Computed values

formula, space group, case, functional, remark, result
orthorhombic PdCdSi, "Fmmm, no. 69", pressure: 4.5 GPa, PBEsol, -, density of states within about 0.2 eV of the Fermi level 0.322 states/eV per atom
orthorhombic HfW2NbC4, "Pmm2, no. 25", -, SCAN, -, density of states within about 0.2 eV of the Fermi level 0.533 states/eV per atom
orthorhombic PbGe9, "Imm2, no. 44", uniaxially strained by -1.5% along [100], PBEsol+SOC, -, density of states within about 0.2 eV of the Fermi level 0.085 states/eV per atom
trigonal platinum dibismuthide, "P31m, no. 157", -, LDA, -, density of states within about 0.2 eV of the Fermi level 0.391 states/eV per atom; energy relative to the Pa-3 structure 29.61 meV/atom
hexagonal zinc silicon nitride, "P-6m2, no. 187", -, vdW-DF-cx, -, density of states within about 0.2 eV of the Fermi level 0.271 states/eV per atom; mean Fermi velocity 5.077 10⁵ m/s
orthorhombic ZrWN2, "Imm2, no. 44", -, LAK, doubtful, density of states within about 0.2 eV of the Fermi level 0.018 states/eV per atom
rock-salt YSb, Fm-3m, -, PW91, -, density of states within about 0.2 eV of the Fermi level 0.143 states/eV per atom
NbW2S5Se, -, sheet, PW91, -, density of states within about 0.2 eV of the Fermi level 0.381 states/eV per atom
Sb2TiAlO6, Pmm2, -, rev-vdW-DF2, -, density of states within about 0.2 eV of the Fermi level 0.195 states/eV per atom; spin polarisation near the Fermi level 57.10 %; largest spin moment on one atom 0.534 μB
alpha-molybdenum monoboride, -, -, AM05, "doubtful: the average over energy may be far from the value at the Fermi level itself, and can even change the other way", density of states within about 0.2 eV of the Fermi level 0.322 states/eV per atom
orthorhombic TiTaSi, "Ima2, no. 46", -, r2SCAN, -, density of states within about 0.2 eV of the Fermi level 0.564 states/eV per atom
monoclinic Co3Fe, "C2/m, no. 12", biaxially strained by +2.4% in the (001) plane, PBEsol, -, "density of states within about 0.2 eV of the Fermi level 1.003 states/eV per atom; mean Fermi velocity 2.867 10⁵ m/s; spin polarisation near the Fermi level -65.13 %; largest spin moment on one atom 2.511 μB; mean in-plane stress, positive in tension 5.820 GPa"
cubic bismuth, "Im-3m, no. 229", -, PBE, -, density of states within about 0.2 eV of the Fermi level 0.678 states/eV per atom; mean Fermi velocity 13.15 10⁵ m/s; energy relative to the R-3m structure 139.5 meV/atom
rhombohedral PbSn, "R-3m, no. 166", R3m before relaxation, PBEsol, doubtful, density of states within about 0.2 eV of the Fermi level 0.511 states/eV per atom; mean Fermi velocity 15.14 10⁵ m/s
rhombohedral GeSb2Se2Te2, "R-3m, no. 166", biaxially strained by +1.5% in the (0001) plane, r2SCAN+rVV10, -, density of states within about 0.2 eV of the Fermi level 0.113 states/eV per atom
ScGe2InTe5, P3m1, -, optB86b-vdW, doubtful, density of states within about 0.2 eV of the Fermi level 0.142 states/eV per atom